When a scheelite-type CaZnF4(101)/trigonal neodymium oxyselenide (01-11) stack is calculated with r²SCAN+rVV10, the work of separation is 1.04 J m-2, the minimum atom–atom distance between film and substrate is 1.92 Å and the interfacial dipole is 0.03 eV. When a tetragonal AlGaAs2(100) [zincblende (110)]/monoclinic dicopper tin trisulfide (010) stack is calculated with r²SCAN+rVV10, the work of separation is 1.79 J m-2, the minimum atom–atom distance between film and substrate is 2.29 Å and the interfacial dipole is -0.45 eV. We ran r²SCAN+rVV10 on a C-type gadolinium oxide (110)/tetragonal magnesium fluoride (100) stack and found that its work of separation is 0.98 J m-2, its minimum atom–atom distance between film and substrate is 1.95 Å and its interfacial dipole is -2.02 eV. When a tetragonal zinc tin arsenide (101)/titanium dioxide (110) [P42/mnm] stack is calculated with r²SCAN+rVV10, the work of separation is 0.40 J m-2, the minimum atom–atom distance between film and substrate is 2.07 Å and the interfacial dipole is -0.26 eV. In experiments on Pb on C (graphite), the work of adhesion is 0.075 J/m² (liquid metal, contact angle). When Pb(111) on C(110) (diamond structure) is calculated with r²SCAN+rVV10 (remark: this method failed its lab check), the work of separation is 2.03 J m-2, the work of adhesion Wad (at most 2γ_metal) is 0.93 J m-2 and the contact angle (CA) is 0 °. When a CaF2-type nickel disilicide (111)/hexagonal zinc oxide (0001)A stack is calculated with r²SCAN+rVV10 (remark: this method failed a lab check: work of separation), the work of separation is 2.22 J m-2. We ran r²SCAN+rVV10 on I41/a HfGeO4(001) on F-43m InSb(100) and found that its work of separation is 0.35 J m-2, its minimum atom–atom distance between film and substrate is 2.48 Å and its interfacial dipole is -0.21 eV. We ran r²SCAN+rVV10 on a cubic indium phosphide (110)/cubic cadmium selenide (110) stack and found that its work of separation is 1.25 J m-2, its minimum atom–atom distance between film and substrate is 2.53 Å and its interfacial dipole is -0.12 eV. We ran r²SCAN+rVV10 on I-42m Cu2ZnSiTe4(110) on P63mc CdS(11-20) and found that its work of separation is 0.42 J m-2, its minimum atom–atom distance between film and substrate is 2.18 Å and its interfacial dipole is -0.20 eV. We ran r²SCAN+rVV10 on a monoclinic tantalum diantimonide (001)/orthorhombic MgTe2O5(001) stack (remark: this method failed a lab check: work of separation) and found that its work of separation is 2.99 J m-2. We ran r²SCAN+rVV10 on a cubic PtAl(100)/orthorhombic Fe3Al2Si4(010) stack and found that its work of separation is 2.69 J m-2, its minimum atom–atom distance between film and substrate is 2.39 Å and its CPD is 0.48 eV. When the Mo-terminated dimolybdenum boride (001)–gold(111) interface is calculated with r²SCAN+rVV10, the work of separation is 3.74 J m-2, the work of adhesion Wad (at most 2γ_metal) is 2.45 J m-2, the contact angle (CA) is 0 ° and the interface spacing is 2.32 Å. We ran r²SCAN+rVV10 on Pnma GdScO3(110) on Fm-3m Li2O(111) and found that its work of separation is 0.91 J m-2, its minimum atom–atom distance between film and substrate is 1.77 Å and its interfacial dipole is 0.38 eV. When Bi(0001) on O-ended PdCoO2(0001) (delafossite structure) is calculated with r²SCAN+rVV10 (remark: this method failed its lab check), the work of separation is 1.60 J m-2, the work of adhesion Wad (at most 2γ_metal) is 0.62 J m-2 and the contact angle (CA) is 0 °. When R-3c AlF3(10-14) on Fm-3m PbS(110) is calculated with r²SCAN+rVV10, the work of separation is 0.64 J m-2, the minimum atom–atom distance between film and substrate is 2.42 Å and the interfacial dipole is 2.68 eV. We ran r²SCAN+rVV10 on a trigonal barium zincate (01-12)/tetragonal Ba3In2O6(001) stack and found that its work of separation is 1.04 J m-2, its minimum atom–atom distance between film and substrate is 2.06 Å and its interfacial dipole is 1.33 eV. We ran r²SCAN+rVV10 on an α-W(110)/cubic cobalt aluminide (110) stack and found that its work of separation is 5.26 J m-2, its minimum atom–atom distance between film and substrate is 2.53 Å and its CPD is -0.20 eV. When a rhombohedral indium monoselenide (0001)/hexagonal cadmium sulfide (10-10) stack is calculated with r²SCAN+rVV10, the work of separation is 0.33 J m-2, the minimum atom–atom distance between film and substrate is 3.01 Å and the interfacial dipole is -0.82 eV. When a cubic NiMnSb(100)/cubic MgRh2O4(100) stack is calculated with r²SCAN+rVV10 (remark: this method failed a lab check: work of separation), the work of separation is 3.39 J m-2. We ran r²SCAN+rVV10 on an orthorhombic InGaN2(100) [wurtzite (11-20)]/orthorhombic gold(III) oxide (010) stack and found that its work of separation is 2.17 J m-2, its minimum atom–atom distance between film and substrate is 1.46 Å and its interfacial dipole is -0.81 eV. When the Ta-terminated Ta2AlC(0001)–zinc(0001) interface is calculated with r²SCAN+rVV10, the work of separation is 3.34 J m-2, the work of adhesion Wad (at most 2γ_metal) is 1.15 J m-2, the contact angle (CA) is 0 ° and the interface spacing is 2.11 Å. We ran r²SCAN+rVV10 on a tetragonal zirconium monosulfide (001)/t-HfO2(001) stack (remark: this method failed a lab check: work of separation) and found that its work of separation is 1.84 J m-2. We ran r²SCAN+rVV10 on Pmc21 AlInN2(100) [wurtzite (11-20)] on P21/c ZnAs2(100) and found that its work of separation is 1.27 J m-2, its minimum atom–atom distance between film and substrate is 1.97 Å and its interfacial dipole is -0.66 eV. We ran r²SCAN+rVV10 on an orthorhombic gold(III) oxide (100)/rhombohedral yttrium oxyfluoride (0001) stack and found that its work of separation is 0.39 J m-2, its minimum atom–atom distance between film and substrate is 2.58 Å and its interfacial dipole is 0.23 eV. When a trigonal hafnium diselenide (0001)/tetragonal magnesium hydride (110) stack is calculated with r²SCAN+rVV10, the work of separation is 0.23 J m-2, the minimum atom–atom distance between film and substrate is 2.70 Å and the interfacial dipole is -0.14 eV. We ran r²SCAN+rVV10 on a rhombohedral alumina(01-12)/orthorhombic germanium difluoride (101) stack and found that its work of separation is 1.49 J m-2, its minimum atom–atom distance between film and substrate is 1.76 Å and its interfacial dipole is 0.52 eV. We ran r²SCAN+rVV10 on a tetragonal Nb3Si2(100)/MAX-phase V2GaC(0001) stack and found that its work of separation is 4.38 J m-2, its minimum atom–atom distance between film and substrate is 2.34 Å and its CPD is -1.43 eV. When the Ta-terminated ditantalum nitride (0001)–copper(001) interface is calculated with r²SCAN+rVV10, the work of separation is 4.41 J m-2, the work of adhesion Wad (at most 2γ_metal) is 4.04 J m-2, the contact angle (CA) is 0 ° and the interface spacing is 1.99 Å. We ran r²SCAN+rVV10 on a cubic lanthanum dihydride (111)/hexagonal dysprosium(0001) stack and found that its work of separation is 1.56 J m-2, its minimum atom–atom distance between film and substrate is 2.26 Å and its CPD is -0.85 eV. When Pnma LaRhO3(001) on P-4m2 AlInP2(100) [zincblende (110)] is calculated with r²SCAN+rVV10, the work of separation is 2.65 J m-2, the minimum atom–atom distance between film and substrate is 1.81 Å and the interfacial dipole is -1.26 eV. We ran r²SCAN+rVV10 on a cubic zinc telluride (110)/rhombohedral copper aluminum oxide (01-12) stack and found that its work of separation is 0.61 J m-2, its minimum atom–atom distance between film and substrate is 2.10 Å and its interfacial dipole is 0.41 eV. We ran r²SCAN+rVV10 on a cubic calcium oxide (100)/tetragonal copper zinc germanium sulfide (001) stack and found that its work of separation is 0.77 J m-2, its minimum atom–atom distance between film and substrate is 1.98 Å and its interfacial dipole is -1.68 eV.